Computed values

one Al-for-Si substitution 4.4 Å deep in tetragonal MoSi2(112) with Si termination
functional: rev-vdW-DF2
height of the aluminum atom over the uppermost atoms of the pristine surface: -4.33 Å
off-centre displacement of the aluminum atom: 0.03 Å
closest aluminum–silicon contact distance: 2.61 Å
closest aluminum–molybdenum contact distance: 2.64 Å
Bader charge of the aluminum atom: 1.66 e
maximum host-atom displacement: 0.08 Å

a-SiO2 (4.1 OH/nm²), reaction Mo(CO)6 → Mo(CO)5* + CO at a full inhibitor layer of methanesulfonic acid (bound by MeSO3H + OH* → CH3SO3* + H2O; 3.4 per nm²), less one molecule per cell,, 1.45 nm² cell, gas at 10 Pa
functional: transition-state theory on rev-vdW-DF2//r2SCAN+rVV10
remark: not checked against measurements; one patch of a glass that a learned potential made; the slab has a lower form; with estimated vibrations
log10 of the net rate per site in s⁻¹ at 150 °C, for this reaction in the absence of competing ones: -9.4
log10 of the net rate per site in s⁻¹ at 250 °C, for this reaction in the absence of competing ones: -7.4
log10 of the net rate per site in s⁻¹ at 350 °C, for this reaction in the absence of competing ones: -6.1

the reaction HCOO* → HCO* + O* on Rh(111)
functional: r2SCAN+rVV10//rev-vdW-DF2
remark: the same calculation in rev-vdW-DF2 missed its lab check; the slab's lower magnetic state isn't used
activation energy (E_a) relative to the adsorbed reactant state: 1.17 eV

amorphous Si3N4 bearing 4.3 NH2 groups and 4.3 NH groups per square nanometer, Si atom (bonded to 2 H and 2 Cl, and to N of the surface) of intact adsorbed SiH2Cl2, coverage 0.86 per nm²
functional: HSE06 ΔSCF on r2SCAN+rVV10 geometries
remark: its lab check passed, but had no case like this; one small patch, and a learned potential made the glass; the surface is metastable, as it has a lower form
E_B(Si 2p3/2) (adsorbate-free surface E_vac = 0, calibrated to one experimental line): 105.97 eV
Si 2p3/2 core-level shift with respect to the substrate line: 0.71 eV

L11 PtCu (R-3m, No. 166)
functional: PBEsol
remark: not checked against measurements
ħ²ω_p² (Drude, E ∥ a): 61.6 eV²
ħ²ω_p² (Drude, E ∥ c): 25.3 eV²

isolated neutral Co–Rh atom pair, lowest electronic state found, head-on collision, by centre-of-mass energy
functional: scalar-relativistic Hartree-Fock
remark: not checked against measurements
minimum interatomic separation R_min in a collision at 3 eV: 1.916 Å
minimum interatomic separation R_min in a collision at 10 eV: 1.602 Å
minimum interatomic separation R_min in a collision at 30 eV: 1.312 Å
minimum interatomic separation R_min in a collision at 100 eV: 1.030 Å
minimum interatomic separation R_min in a collision at 300 eV: 0.808 Å
minimum interatomic separation R_min in a collision at 1000 eV: 0.603 Å

θ-TaN (P-6m2, No. 187), complex of a Ta vacancy defect and a Mg-on-Ta substitution, in the lowest form on its migration path
functional: r2SCAN
remark: not checked against measurements
lowest principal value of the force dipole tensor (positive when it dilates the crystal): -29.2 eV
intermediate principal elastic dipole component (sign convention: positive = expansive): -1.9 eV
maximum eigenvalue of the elastic dipole tensor P_ij (positive = expansive): 0.3 eV

ligand exchange reaction [Au(H2O)4]³⁺ + C2H2N3⁻ → [Au(C2H3N3)(OH)(H2O)2]²⁺ + H2O in water, ligand, in any protonation state: 1,2,4-triazole
functional: ωB97M-V/SMD//B3LYP-D4 with no outer waters
remark: this method missed its lab check; the method's mean absolute error on like measurements is 8.1 log units
log K for binding at 25 °C: 46.4
Δ_rG° at 25 °C: -264.9 kJ mol⁻¹